{"compound": "neptunium iridium silicide (NpIr2Si2)", "space_group": "P4/nmm", "system": "under uniaxial strain of +2.25% in the [001] direction, other dimensions fixed", "method": "vdW-DF-cx", "remark": "not the ground state", "density of states within about 0.2 eV of the Fermi level [states/eV per atom]": 1.755, "spin polarisation near the Fermi level [%]": 72.47, "largest spin moment on one atom [μB]": 3.411}
{"compound": "SrIn2 intermetallic", "space_group": "P6/mmm", "method": "PET-OMAD-S (machine-learned potential)", "volume [Å³ per atom]": 28.9}
{"compound": "NiPtAl2 intermetallic", "space_group": "P4/mmm", "method": "r²SCAN", "formation energy [eV per atom]": -0.84}
{"compound": "TiNiPtAl intermetallic", "space_group": "F-43m", "method": "SevenNet-0 (machine-learned potential)", "remark": "doubtful: it relaxed to a cell whose proportions differ from the given one's by over 8%", "volume [Å³ per atom]": 14.0}
{"compound": "magnesium cadmium zinc oxide (MgCdZn2O4)", "space_group": "R3m", "system": "(11-20) biaxial strain, ε = +3%", "method": "LDA", "mean electron effective mass [electron masses]": 0.14}
{"compound": "WTeO6", "system": "2D sheet", "method": "PBEsol", "density of states within about 0.2 eV of the Fermi level [states/eV per atom]": 0.610}
{"compound": "Al8As3Sb5", "space_group": "R3m", "system": "R3m ordered phase, 38% dissimilar pairs", "method": "PBEsol", "energy relative to the R3m order with 25% unlike pairs [meV/atom]": 0.899}
{"compound": "Cd3GeS3Te", "space_group": "Amm2", "method": "HSE06", "theoretical smallest direct gap [eV]": 2.073, "median energy of the optical transitions [eV]": 4.943}
{"compound": "Na2Ba2UO2S4", "space_group": "P-1", "system": "(001) biaxial strain, ε = +4.5%", "method": "rSCAN", "theoretical smallest direct gap [eV]": 1.465}
{"compound": "Ag4AlGa3Te8", "space_group": "P1", "method": "PET-OMAD-S+D3(BJ) (machine-learned potential)", "volume [Å³ per atom]": 27.6}
{"compound": "scandium yttrium aluminum nitride (Sc2YAlN4)", "space_group": "Cm", "method": "BLYP", "remark": "doubtful: it includes the strain energy of another functional's geometry", "energy relative to the P4mm order [meV/atom]": -40.52}
{"compound": "Na6Si2O7", "space_group": "C2/m", "method": "sX-LDA", "theoretical band gap [eV]": 3.76}